[r2SCAN+rVV10] monoclinic KPbPS4 [P21/m, #11]: nearest neighbours (P–S) = 2.04 Å, nearest neighbours (Pb–S) = 2.92 Å, nearest neighbours (K–S) = 3.25 Å
[r²SCAN] trigonal MgGeF6 [P312, #149]: electron effective mass = 0.63 m_e